DFT results

We ran DFT-PBEsol on CdGa4P4Se [R3m] (-0.5% strain applied along the [0001] axis) and found that its strain energy is 0.242 meV atom⁻¹ and its uniaxial tensile stress (negative in compression) is -0.722 GPa.
When intermetallic TiFeIrGa [F-43m] is calculated with SOGGA, the density of states within about 0.4 eV of the Fermi energy is 0.346 states/eV per atom.
We ran DFT (r2SCAN) on Pb2Cd2S3Te [Cm] (+1.6% uniaxial strain along [010], other dimensions held) (remark: doubtful: this method may have relaxed the cell to another structure than the given one) and found that its theoretical Eg is 0.96 eV.
When Eu2FeH6 (europium iron hydride) [Fm-3m] (+1% equibiaxial strain in (001)) is calculated with DFT (r2SCAN) (remark: doubtful: the gap is so narrow that the bands may be crossed or inverted), the theoretical Eg is 0.12 eV.
We ran PET-OMAD-S (machine-learned potential) on Mg4RhAg [P4/mmm] and found that its volume is 17.7 Å³/atom.
When intermetallic La3ZnIn2 [P4/mmm] (+0.75% equibiaxial strain in (001)) is calculated with r²SCAN+SOC, the density of states within about 0.2 eV of the Fermi energy is 0.811 states/eV per atom, the strain energy is 0.609 meV atom⁻¹ and the mean biaxial stress (tension positive) is 0.408 GPa.
We ran DFT (LDA) on KNaAg2C4N4 [P2/m] (pressure: 2 GPa) and found that its volume is 15.4 Å³/atom.
We ran DFT-PBEsol on Ti2AlAg [P4/mmm] and found that its density of states within about 0.2 eV of the Fermi energy is 1.194 states/eV per atom, its Fermi velocity averaged over the Fermi surface is 3.021 10⁵ m/s, its arithmetic mean of the Voigt and Reuss shear moduli is 31.53 GPa, its Hill Young's modulus EH is 87.25 GPa, its elastic stiffness constant C11 is 149.2 GPa and its elastic stiffness constant C12 is 106.5 GPa.
We ran DFT-PBEsol on FeTaF6 (iron tantalum fluoride) [Fm-3m] (-1% strain applied along the [001] axis) and found that its density of states within about 0.2 eV of the Fermi energy is 0.592 states/eV per atom, its degree of spin polarisation around EF is -100 %, its largest local magnetic moment (spin contribution) is 3.268 μB, its strain energy is 0.677 meV atom⁻¹ and its uniaxial tensile stress (negative in compression) is -1.465 GPa.
When Co3NiSi4 [R3] is calculated with DFT (r2SCAN), the formation energy from the elements is -0.48 eV/atom.
We ran HSE12s on RuAlO4 [P21/c] (remark: doubtful) and found that its theoretical Eg is 1.17 eV.
We ran rSCAN on NbCoSi (niobium cobalt silicide) [F-43m] (+4.5% strain applied along the [111] axis) and found that its volume is 14.9 Å³/atom.
We ran r²SCANh on KYPo2 [P6_3/mmc] and found that its theoretical Eg is 1.97 eV.
When intermetallic Mg3Y6Al2In [Immm] (shear strain of +4.5% between the [010] and [001] directions) is calculated with hybrid DFT (HSE06), the density of states within about 0.4 eV of the Fermi energy is 0.471 states/eV per atom, the strain energy is 10.32 meV atom⁻¹ and the shear stress component is 2.886 GPa.
When IrO2 (iridium oxide) [P4_2/mnm] (shear strain of +3.38% between the [100] and [001] directions) is calculated with MACE-MPA-0 (machine-learned potential), the lowest ω_opt(Γ) (< 0 if imaginary) is 131.4 cm^-1.
When intermetallic Y3Ir2Cu [P4/mmm] is calculated with DFT (r2SCAN), the polarization-averaged intraband plasma energy is 4.562 eV, the ωp (basal plane) is 4.609 eV, the bare c-axis plasma frequency ωp,c is 4.465 eV, the directionally averaged resistivity–mean free path product is 13.23 10⁻¹⁶ Ω m², the (ρλ)_ab is 11.81 10⁻¹⁶ Ω m² and the ρ0λ along c is 17.42 10⁻¹⁶ Ω m².